DFT results

a short-circuited Pt(111)/Hf$_{0.5}$Zr$_{0.5}$O$_{2}$(111)/Pt(111) capacitor with the film in the ferroelectric Pca2_1 phase (6 cation planes thick, ordered alloy, fcc Pt strained to fit the film, abrupt single-domain model, polarization counted from cubic fluorite, with 1/2 H added for each outermost cation at its top interface) was studied in TASK on r2SCAN+rVV10 geometries (remark: not checked against measurements; an electrode reconstructed), where its ΔΦ$_{Bn}$ (mean of top and bottom interfaces, up minus down polarization) equals 0.07 eV.
Within TASK on r2SCAN+rVV10 geometries, a shorted capacitor of polar (Pca21) Hf0.5Zr0.5O2 (001) on Ti-ended TiN(111) and under Ta(110) (8 cation planes thick, ordered alloy, rock-salt TiN and bcc Ta strained to fit the film, abrupt single-domain model, polarization counted from cubic fluorite) (remark: not checked against measurements) is found to have a ΔΦ$_{Bn}$ (mean of top and bottom interfaces, up minus down polarization) of 0.74 eV.
a shorted capacitor of wurtzite Al0.67Sc0.33N (0001) between Ru(0001) electrodes (8 cation planes thick, ordered alloy with zigzag chains of the rarer cation, hcp Ru strained to fit the film, abrupt single-domain model, with 1 N added for each outermost cation at its top interface) was studied in RPBE on r2SCAN+rVV10 geometries (remark: not checked against measurements), where its ΔΦ$_{Bn}$ (mean of top and bottom interfaces, up minus down polarization) equals -0.25 eV and its E$_{up}$ − E$_{down}$ per unit area equals -2.38 J/m².
a shorted capacitor of wurtzite Al0.67Sc0.33N (0001) between Pt(111) electrodes (8 cation planes thick, ordered alloy with zigzag chains of the rarer cation, fcc Pt strained to fit the film, abrupt single-domain model, with Hf in place of all the outermost cations at its top interface) was studied in RPBE on r2SCAN+rVV10 geometries (remark: not checked against measurements), where its ΔΦ$_{Bn}$ (mean of top and bottom interfaces, up minus down polarization) equals -0.87 eV and its E$_{up}$ − E$_{down}$ per unit area equals -0.16 J/m².
Within RPBE on r2SCAN+rVV10 geometries, a shorted capacitor of polar (Pca21) Hf0.5Zr0.5O2 (001) between O-ended RuO2(100) electrodes (8 cation planes thick, ordered alloy, rutile RuO2 strained to fit the film, abrupt single-domain model, polarization counted from cubic fluorite, with 1/2 H added for each outermost cation at its top interface) (remark: not checked against measurements; an electrode reconstructed; sensitive to spin) is found to have a ΔΦ$_{Bn}$ (mean of top and bottom interfaces, up minus down polarization) of 0.35 eV.
a short-circuited Ir(111)/Hf$_{0.5}$Zr$_{0.5}$O$_{2}$(111)/Ir(111) capacitor with the film in the ferroelectric Pca2_1 phase (6 cation planes thick, ordered alloy, fcc Ir strained to fit the film, abrupt single-domain model, polarization counted from cubic fluorite, with 1/2 F added for each outermost cation at its top interface) was studied in LDA on r2SCAN+rVV10 geometries (remark: not checked against measurements), where its ΔΦ$_{Bn}$ (mean of top and bottom interfaces, up minus down polarization) equals 0.00 eV and its E$_{up}$ − E$_{down}$ per unit area equals -0.51 J/m².
ferroelectric t-PbTiO$_{3}$(001) (P4mm) between (001)-oriented platinum plates with no voltage across them (film of 17 cation planes ending in PbO, fcc Pt taking the film's in-plane lattice, abrupt single-domain model, one complete Ba layer replacing the outermost cations at the top interface) was studied in RPBE on r2SCAN+rVV10 geometries (remark: not checked against measurements; carriers spilled into the film in r2SCAN+rVV10, so barriers and fields reflect a pinned band edge, not the interface), where its ΔΦ$_{Bn}$ (mean of top and bottom interfaces, up minus down polarization) equals -0.61 eV.
Within r2SCAN+rVV10, an MFM capacitor at V = 0 (film: Pca21 Hf$_{0.5}$Zr$_{0.5}$O$_{2}$ (001), both electrodes: TiN (111) with Ti termination) (8 cation planes thick, ordered alloy, rock-salt TiN strained to fit the film, single domain, polarization counted from cubic fluorite, with Ge in place of all the outermost cations at its top interface) (remark: not checked against measurements; an interface reacted) is found to have a ΔΦ$_{Bn}$ (mean of top and bottom interfaces, up minus down polarization) of -0.04 eV, an E$_{up}$ − E$_{down}$ per unit area of -0.99 J/m² and a bias V$_{TE}$ on the top electrode for degenerate ±P states (linear approximation) of 1.10 V.
Within LDA on r2SCAN+rVV10 geometries, a shorted capacitor of wurtzite AlN (0001) between Pt(111) electrodes (8 cation planes thick, fcc Pt strained to fit the film, abrupt single-domain model, with 1/3 N removed and 1/3 O added for each outermost cation at its top interface) (remark: not checked against measurements; an electrode reconstructed) is found to have a ΔΦ$_{Bn}$ (mean of top and bottom interfaces, up minus down polarization) of -0.33 eV and an E$_{up}$ − E$_{down}$ per unit area of 0.16 J/m².
Within PBEsol on r2SCAN+rVV10 geometries, an orthorhombic (Pca2_1) HfO$_{2}$(001) ferroelectric capacitor with W(110) electrodes at zero bias (8 cation planes thick, bcc W strained to fit the film, abrupt single-domain model, polarization counted from cubic fluorite, with 1 O added for each outermost cation at its top interface) (remark: not checked against measurements) is found to have a ΔΦ$_{Bn}$ (mean of top and bottom interfaces, up minus down polarization) of -0.39 eV and an E$_{up}$ − E$_{down}$ per unit area of 0.04 J/m².
Within RPBE on r2SCAN+rVV10 geometries, the bottom Mo(110) / wurtzite Al$_{0.67}$Sc$_{0.33}$N (0001) / top W(110) capacitor at short circuit (8 cation planes thick, ordered alloy with zigzag chains of the rarer cation, bcc Mo and bcc W strained to fit the film, abrupt single-domain model) (remark: not checked against measurements) is found to have a ΔΦ$_{Bn}$ (mean of top and bottom interfaces, up minus down polarization) of 0.11 eV and an E$_{up}$ − E$_{down}$ per unit area of -0.21 J/m².